With LDA, we obtain for a neutral Rb$_{i}$ center in hexagonal rubidium hexafluorogermanate [P6$_3$mc, no. 186] (36 atoms per supercell, pure elements as reference) (remark: doubtful: it includes the strain energy of another functional's geometry) an energy of formation of 0.27 eV.

With HSE06, we obtain for a neutral v$_{Au}$ center (site 3 of 3) in orthorhombic NiAu$_5$Cu$_6$ [Cmmm, no. 65] (36 atoms per supercell, pure elements as reference) (remark: doubtful: it includes the strain energy of another functional's geometry) an energy of formation of 0.98 eV.

Calculations on a neutral v$_{Al}$ center in orthorhombic LaInAl [Pnma, no. 62] (24 atoms per supercell, pure elements as reference) with r²SCAN yield an energy of formation of 1.22 eV.

Calculations on a neutral v$_{Co}$ center (16-fold site) in cubic NbCo$_5$ [F$\bar{4}$3m, no. 216] (24-atom cell, Nb-rich growth conditions) with HSE06 (remark: doubtful: it includes the strain energy of another functional's geometry) yield an energy of formation of 1.83 eV.

With r²SCAN, we obtain for a neutral Cu$_{i}$ center in monoclinic NaAgV$_2$O$_4$F$_4$ [P2/c, no. 13] (48 atoms per supercell, pure elements as reference) an energy of formation of 1.22 eV.

With HSE06, we obtain for a neutral Ga$_{Sb}$ center in tetragonal Ga$_2$AlPSb$_2$ [I$\bar{4}$m2, no. 119] (30 atoms per supercell, pure elements as reference) (remark: doubtful: it includes the strain energy of another functional's geometry) an energy of formation of 2.04 eV.

With r²SCAN, we obtain for a neutral Pd$_{Ga}$ center in rhombohedral ordered PdGa$_{0.25}$Al$_{0.75}$ [R3, no. 146] (32 atoms per supercell, pure elements as reference) an energy of formation of 1.26 eV.

With PBEsol, we obtain for a neutral v$_{Te}$ center in tetragonal LiCa$_2$NTe [P4/mmm, no. 123] (30 atoms per supercell, pure elements as reference) an energy of formation of 3.84 eV.

Calculations on a neutral v$_{Mo}$ center in cubic Zr$_2$MoCu [Fm$\bar{3}$m, no. 225] (32 atoms per supercell, pure elements as reference) with vdW-DF3-opt2 (remark: doubtful: it includes the strain energy of another functional's geometry) yield an energy of formation of 0.82 eV.

With PBEsol, we obtain for a neutral C interstitial in WMo8 [I4/mmm] (27-atom cell, W-rich) an energy of formation of 1.68 eV.

Calculations on a neutral v$_{Se}$ center (site 3 of 4) in monoclinic CuIn$_5$Se$_8$ [C2, no. 5] (28 atoms per supercell, pure elements as reference) with r²SCAN (remark: doubtful: it includes the strain energy of another functional's geometry) yield an energy of formation of 1.59 eV.

Calculations on a neutral C$_{i}$ center in tetragonal CaMgCu [P4/nmm, no. 129] (48 atoms per supercell, pure elements as reference) with r²SCAN yield an energy of formation of 1.17 eV.

Calculations on a neutral Pt$_{Al}$ center (next to 6 Al and 6 Cu) in rhombohedral PtCu$_3$Al$_3$ [R3m, no. 160] (28 atoms per supercell, pure elements as reference) with PBEsol (remark: doubtful) yield an energy of formation of -1.05 eV.

With SevenNet-l3i5 (machine-learned potential), we obtain for a neutral Al vacancy (site 1 of 5) in Al5P4As [Cm] (50-atom cell, from the pure elements) an energy of formation of 2.84 eV.

With MS0, we obtain for a neutral v$_{Cd}$ center in stannite copper cadmium germanium sulfide (32 atoms per supercell, pure elements as reference) (remark: doubtful: it includes the strain energy of another functional's geometry) an energy of formation of 1.86 eV.

Calculations on a neutral v$_{Si}$ center (site 2 of 3) in tetragonal Fe$_4$AlSi$_3$ [P4/mmm, no. 123] (32 atoms per supercell, pure elements as reference) with MACE-MPA-0 (machine-learned potential) yield an energy of formation of 3.46 eV.

Calculations on a neutral O$_{i}$ center in orthorhombic Mg$_5$Zn$_2$In [Fmmm, no. 69] (32 atoms per supercell, pure elements as reference) with vdW-DF (remark: doubtful: it includes the strain energy of another functional's geometry) yield an energy of formation of -4.70 eV.

Calculations on a neutral v$_{Ge}$ center (site 2 of 3) in monoclinic Sn$_2$Si$_4$C$_3$Ge$_3$ [Pm, no. 6] (24 atoms per supercell, pure elements as reference) with HSE06 (remark: doubtful: it includes the strain energy of another functional's geometry) yield an energy of formation of 0.14 eV.

With BEEF-vdW, we obtain for a neutral v$_{Ta}$ center (site 2 of 2) in rhombohedral Ca$_3$TaO$_6$ [R$\bar{3}$, no. 148] (40 atoms per supercell, pure elements as reference) (remark: doubtful: it includes the strain energy of another functional's geometry) an energy of formation of 11.97 eV.

With HSE06, we obtain for a neutral Cu$_{i}$ center in monoclinic ordered PbS$_{0.4}$Se$_{0.6}$ [C2/m, no. 12] (30 atoms per supercell, pure elements as reference) (remark: doubtful: it includes the strain energy of another functional's geometry) an energy of formation of 1.26 eV.

With r²SCAN, we obtain for a neutral N$_{i}$ center in trigonal Mg$_3$Y$_3$PdCuGa [P3, no. 143] (27 atoms per supercell, pure elements as reference) an energy of formation of -2.08 eV.

With r2SCAN-L, we obtain for a neutral Cu$_{i}$ center in cubic VF$_3$ (vanadium(III) fluoride) [Pm$\bar{3}$m, no. 221] (32-atom cell, F-rich growth conditions) (remark: doubtful: it includes the strain energy of another functional's geometry) an energy of formation of 2.28 eV.

With PET-OMAD-S (machine-learned potential), we obtain for a neutral Si-on-Pd antisite (site 3 of 3) in Pd3NiSi4 [Pm] (32-atom cell, from the pure elements) an energy of formation of 2.30 eV.

Calculations on a neutral v$_{Hf}$ center in tetragonal ordered Hf$_2$Sn$_{0.5}$Ge$_{0.5}$ [P4/mcc, no. 124] (24 atoms per supercell, pure elements as reference) with r2SCAN+SOC (remark: doubtful: it includes the strain energy of another functional's geometry) yield an energy of formation of 3.81 eV.

Calculations on a neutral v$_{Ga}$ center (site 1 of 4) in tetragonal Y$_2$ScGa$_9$ [P4/mmm, no. 123] (24 atoms per supercell, pure elements as reference) with r²SCAN yield an energy of formation of 0.90 eV.

With SevenNet-l3i5 (machine-learned potential), we obtain for a neutral v$_{Cu}$ center in cubic CaCu$_6$O$_8$ [Fm$\bar{3}$m, no. 225] (30 atoms per supercell, pure elements as reference) an energy of formation of 2.39 eV.

With vdW-DF2, we obtain for a neutral v$_{Bi}$ center in tetragonal In$_3$BiTe$_4$ [I4/mmm, no. 139] (32 atoms per supercell, pure elements as reference) (remark: doubtful: it includes the strain energy of another functional's geometry) an energy of formation of -0.56 eV.

Calculations on a neutral v$_{Pd}$ center (12-fold site) in tetragonal ScPd$_5$Sb [P4/mmm, no. 123] (28 atoms per supercell, pure elements as reference) with LAK (remark: doubtful: it includes the strain energy of another functional's geometry) yield an energy of formation of 1.68 eV.

With MACE-MPA-0 (machine-learned potential), we obtain for a neutral v$_{Rb}$ center in orthorhombic RbHg$_2$InTe$_4$ [I222, no. 23] (32 atoms per supercell, pure elements as reference) an energy of formation of 2.58 eV.

With PBEsol, we obtain for a neutral v$_{Rh}$ center in tetragonal ScRhGaAl$_4$ [P4/mmm, no. 123] (28 atoms per supercell, pure elements as reference) an energy of formation of 3.51 eV.

Calculations on a neutral v$_{P}$ center in tetragonal Ba$_2$Ca$_2$PBiO [I4mm, no. 107] (35 atoms per supercell, pure elements as reference) with PBEsol yield an energy of formation of 3.36 eV.

Calculations on a neutral As$_{i}$ center in triclinic HfZrTiPdNi$_3$As$_4$ [P1, no. 1] (33 atoms per supercell, pure elements as reference) with r2SCAN+rVV10 yield an energy of formation of 2.01 eV.